First-principles data

HSE06 + spin-orbit coupling predicts that the gallium dopant replacing silicon at site 3 of atomic plane 2 (coordinated by 4 Si) at the interface between silicon and amorphous Ni<sub>0.50</sub>Si<sub>0.50</sub>, sample 4 has an energy change on segregation from the bulk of -0.39 eV and an electron SBH shift of 0.264 eV. r2SCAN (our DFT code, on VASP's structure, k points: 3) predicts that the Se-doped a-Ti<sub>0.50</sub>Si<sub>0.50</sub>/Si contact (wide-cell sample 1, dopant on Si site 8 in plane 5, with 4 Si neighbors) has an energy change on segregation from the bulk of -0.2 eV and an electron SBH shift of -0.294 eV. r2SCAN meta-GGA predicts that the Σ5(210) symmetric tilt grain boundary in Ir with Cl on the large-volume substitutional site has a grain boundary segregation energy per defect of -2.27 eV, a grain boundary formation energy of -0.57 J/m^2, an excess volume per unit area of 1.73 Å and a specific resistance of 0.802 fΩ m². r2SCAN (VASP, relaxed, cells: 2, spin orbit: False) gives Sb for Si in plane 2 (site 1, with 4 Si as neighbours) at a contact of amorphous Ti0.50Si0.50 on Si, sample 1 an energy change on segregation from the bulk of -0.64 eV, an electron SBH shift of -0.086 eV and a dopant-induced volume change ΔV of 10.3 Å³. BEEF-vdW (VASP, hop ceiling: 10) predicts that surface oxygen on a monolayer Rh film on Pt(111) after 300 × 10⁻⁶ Torr·s of O<sub>2</sub> at 600 K has a ΔE<sub>ads</sub> for the last O atoms to adsorb of -1.19 eV and an average adsorption energy E<sub>ads</sub> per oxygen adatom of -1.82 eV. r2SCAN (our DFT code, on a learned potential's structure, transmission mesh ang: 130) gives a (10-14) GB in Ru (model 2) a specific resistance of 0.514 fΩ m². BEEF-vdW (VASP) predicts that O on Mo(110) exposed to 5 L O<sub>2</sub> at 300 K has a ΔE<sub>ads</sub> for the last O atoms to adsorb of -3.44 eV and an average adsorption energy E<sub>ads</sub> per oxygen adatom of -3.77 eV. r2SCAN (VASP, runs: 64) predicts that surface oxygen on a monolayer Mo film on W(110) after 56 × 10⁻⁶ Torr·s of O<sub>2</sub> at 300 K has a ΔE<sub>ads</sub> for the last O atoms to adsorb of -3.81 eV and an average adsorption energy E<sub>ads</sub> per oxygen adatom of -4.14 eV. r2SCAN (VASP, relaxed) gives the boron dopant replacing silicon at site 1 of atomic plane 3 (coordinated by 4 Si) at the interface between silicon and amorphous Ni<sub>0.50</sub>Si<sub>0.50</sub>, sample 1 an energy change on segregation from the bulk of -0.4 eV, an electron SBH shift of 0.396 eV and a dopant-induced volume change ΔV of -9.17 Å³. r2SCAN (VASP) gives O<sub>2</sub> on 1/4 ML O/Pt(111) under +2% lattice strain an activation energy for O<sub>2</sub> dissociation of 0.14 eV, a dissociative chemisorption energy ΔE<sub>diss</sub> of O<sub>2</sub> of -1.69 eV and a surface work function φ prior to O<sub>2</sub> adsorption of 5.89 eV. kinetic Monte Carlo on the mean of r2SCAN and BEEF-vdW predicts that O on V(110) exposed to 1000 L O<sub>2</sub> at 250 K (remark: a bulk oxide is more stable) has an oxygen coverage θ<sub>O</sub> of 1 ML. r2SCAN meta-GGA predicts that a Σ11(113) grain boundary in copper with sulfur occupying interstitial position 1 has a grain boundary segregation energy per defect of -0.23 eV and an excess volume per unit area of 1.67 Å.